free-standing ZrO2 slab (parent phase: polar orthorhombic Pca21, orientation: (001), cation layers: 6), polarization along c, 1 F⁻ adsorbed on the positive surface and 1 H⁺ on the negative surface per 27 Å² cell
functional: r²SCAN+rVV10
remark: not checked against measurements
effective coordination number (ECN) in cation layer 1, counting from the positively polarised face: 5.4
effective coordination number (ECN) in cation layer 2, counting from the positively polarised face: 6.9
effective coordination number (ECN) in cation layer 3, counting from the positively polarised face: 6.8
effective coordination number (ECN) in cation layer 4, counting from the positively polarised face: 6.8
effective coordination number (ECN) in cation layer 5, counting from the positively polarised face: 6.6
effective coordination number (ECN) in cation layer 6, counting from the positively polarised face: 5.7

a free-standing (100) film of 8 cation layers cut from tetragonal (P42/nmc) HfO2, indexed on a 3.6 × 3.6 × 5.2 Å cell, with 3 HF taken up on each face per 37 Å² cell
functional: r²SCAN+rVV10
remark: not checked against measurements; it may have no barrier to the lower form; only metastable
CN_eff (cation layer 1 from the surface, two-face average): 6.6
CN_eff (cation layer 2 from the surface, two-face average): 6.9
CN_eff (cation layer 3 from the surface, two-face average): 6.6
CN_eff (cation layer 4 from the surface, two-face average): 6.8

a free-standing (101) film of 4 cation layers cut from polar orthorhombic (Pca21) Hf0.5Zr0.5O2, polar axis c, Hf and Zr in alternate planes, 1×2 cell, with 1 × (O²⁻ added on the positive face and O²⁻ taken off on the negative face) per 74 Å² cell
functional: r²SCAN+rVV10
remark: not checked against measurements; it may have no barrier to the lower form; only metastable
effective coordination number (ECN) in cation layer 1, counting from the positively polarised face: 5.3
effective coordination number (ECN) in cation layer 2, counting from the positively polarised face: 6.6
effective coordination number (ECN) in cation layer 3, counting from the positively polarised face: 6.4
effective coordination number (ECN) in cation layer 4, counting from the positively polarised face: 4.9